With r²SCAN+D4, we obtain for YBiOSe₂ [P4/nmm] a modulus of rigidity (G) of 25 GPa and a modulus of elasticity of 67 GPa.
Calculations on Ge3SiO8 [P3221] with r²SCAN yield a modulus of rigidity (G) of 31 GPa and a modulus of elasticity of 75 GPa.
Calculations on NiAs-type NiBi with PBEsol yield a modulus of rigidity (G) of 43 GPa and a modulus of elasticity of 113 GPa.
Calculations on manganese cobalt boride (Mn₃Co₂₀B₆) [Fm3̄m] with r²SCAN yield a modulus of rigidity (G) of 107 GPa and a modulus of elasticity of 272 GPa.
With r²SCAN, we obtain for cobalt aluminum silicide (Co₃AlSi₅) [Imm2] a modulus of rigidity (G) of 61 GPa and a modulus of elasticity of 165 GPa.
With r²SCAN, we obtain for Sr3Au8Sn3 [Pnnm] a modulus of rigidity (G) of 23 GPa and a modulus of elasticity of 61 GPa.
Calculations on Ge₅F₁₂ [P2₁/c] with r²SCAN yield a modulus of rigidity (G) of 12 GPa and a modulus of elasticity of 28 GPa.
With r²SCAN, we obtain for yttrium nickel indium germanide (Y₂NiInGe₅) [Amm2] a modulus of rigidity (G) of 48 GPa and a modulus of elasticity of 121 GPa.
Calculations on neodymium aluminum germanide (Nd₂Al₃Ge) [Pmm2] with r²SCAN+rVV10 yield a modulus of rigidity (G) of 58 GPa and a modulus of elasticity of 139 GPa.
With r²SCAN, we obtain for lanthanum silver telluride (La₅AgTe₄) [Immm] a modulus of rigidity (G) of 25 GPa and a modulus of elasticity of 64 GPa.
Calculations on HgIn₄As₄Se [R3m] with r²SCAN+rVV10 yield a modulus of rigidity (G) of 25 GPa and a modulus of elasticity of 66 GPa.
With r²SCAN+rVV10, we obtain for lead yttrium copper sulfide (PbYCuS₃) [Pnma] a modulus of rigidity (G) of 33 GPa and a modulus of elasticity of 84 GPa.
Calculations on MnSiO₃ [C2/c] with r²SCAN+U+rVV10 yield a modulus of rigidity (G) of 40 GPa and a modulus of elasticity of 102 GPa.
With PBEsol, we obtain for La3Ru8B6 [Fmmm] a modulus of rigidity (G) of 75 GPa and a modulus of elasticity of 200 GPa.
Calculations on CoTeO4 [P21/c] with r²SCAN+U yield a modulus of rigidity (G) of 89 GPa and a modulus of elasticity of 226 GPa.
With r²SCAN+rVV10, we obtain for CsYbS2 [P63/mmc] a modulus of rigidity (G) of 26 GPa and a modulus of elasticity of 66 GPa.